First-principles data

| Formula | Case | Method | Remark | Enthalpy relative to the separated reactants at 298 K [kJ mol⁻¹] |
|---|---|---|---|---|
| the product complex of the gas-phase ligand exchange Ir(acac)(CO)2 + SiH2I2 → IrI(CO)2 + SiH2IOC(CH3)(CHC(CH3)(O)) | singlet; acac: acetylacetonate | PW6B95-D3(BJ)//ωB97X-D3(BJ) | not checked against measurements | -95.1 |
| reactant complex (RC) for the ligand-exchange reaction In(CH₃)₃ + Al(CH₃)₂Cl → In(CH₃)₂Cl + Al(CH₃)₃ in the gas phase | singlet | ωB97M-V//ωB97X-D3(BJ) | not checked against measurements | -62.4 |
| reactant complex of the gas-phase ligand exchange Rh(acac)(cod) + BH3 → RhH(cod) + BH2OC(CH3)(CHC(CH3)(O)) | singlet; acac: acetylacetonate, cod: 1,5-cyclooctadiene | PBE0-D3(BJ)//ωB97X-D3(BJ) | not checked against measurements | -80.3 |
| product complex of the gas-phase reaction Si(CH3)3(OCH3) + Si(OH)2(OSiH3)2 → Si(CH3)3(OSi(OH)(OSiH3)2) + CH3OH | singlet; second reactant: a molecular model of a geminal silanol; surface modeled: silica | PW6B95-D3(BJ)//ωB97X-D3(BJ) | not checked against measurements | -58.1 |
| reactant complex of the gas-phase ligand exchange Ni(CH2CHCH2)Cp + AlH(CH3)2 → NiHCp + Al(CH2CHCH2)(CH3)2 | singlet | r2SCAN-D4//ωB97X-D3(BJ) | not checked against measurements | -82.1 |
| reactant complex of the gas-phase reaction HfCpCl3 + Si(OCH3)(OSiH3)3 → Hf(OSi(OSiH3)3)Cl3 + cyclo[CH(CH3)CHCHCHCH] | singlet; second reactant: a molecular model of a methoxy group; surface modeled: silica | r2SCAN-D4//ωB97X-D3(BJ) | not checked against measurements | -52.2 |
| initial complex formed between MoCl₄ and SiF₂ in the gas phase en route to the insertion product Mo(SiClF₂)Cl₃ | triplet | r2SCAN-D4//ωB97X-D3(BJ) | not checked against measurements | -28.8 |
| product complex for the gas-phase protonolysis reaction RhCl(CO)₂ + HI → RhI(CO)₂ + HCl | singlet | PW6B95-D3(BJ)//ωB97X-D3(BJ) | not checked against measurements | -101.9 |
| the reactant complex of the gas-phase ligand exchange Rh(C2H4)2Cp + AlCl3 → Rh(C2H4)2Cl + AlCpCl2 | singlet | PBE0-D3(BJ)//ωB97X-D3(BJ) | not checked against measurements | -112.6 |
| product complex (PC) for the ligand exchange IrF₆(g) + SiH₂Cl₂(g) → IrClF₅(g) + SiH₂ClF(g) | quartet | r2SCAN-D4//ωB97X-D3(BJ) | not checked against measurements; strong spin-orbit coupling is left out | -49.7 |
| intermediate species in the vapor-phase reaction between PtCl₂(CO)₂ and SiH₄ that yields Pt(SiH₃)Cl(CO)₂ and HCl | singlet, whose only reacting bonds are the old Pt-Cl and the new Pt-Si | PW6B95-D3(BJ)//ωB97X-D3(BJ) | not checked against measurements | 46.3 |
| pre-reaction complex of the gas-phase addition MoOCl₄ + H₂O → Mo(OH)₂Cl₄ | singlet | ωB97M-V//ωB97X-D3(BJ) | not checked against measurements | -56.8 |